Calculated properties

- CO2 [P42/mnm], at 4 GPa: HLE16 calculated Eg^dir 8.187 eV
- Nb3VSe10 [Pm], +2% equibiaxial strain in (001), other strain components zero: HSE06+D3(BJ) calculated Eg^dir 0.501 eV
- PbZn5S6 [P3m1]: HSE06 calculated Eg^dir 1.811 eV
- Ta3V3N10 [Amm2], biaxial ε∥ = +0.5%, (001) plane: HSE06 calculated Eg^dir 1.413 eV